Simulation summary

W/Ag(2 ML)/Pt(111) (single adatom, pseudomorphic film) by DFT (PBEsol) (remark: the added element's arrangement is assumed) -> adatom–Ag bond length (shortest) at the most stable site 2.68 Å, adatom height at the lowest-energy site, relative to the outermost atom of the clean surface 2.07 Å, Bader charge at the preferred adsorption site 0.34 e, adatom spin moment magnitude (Hirshfeld) at the preferred adsorption site 3.89 μB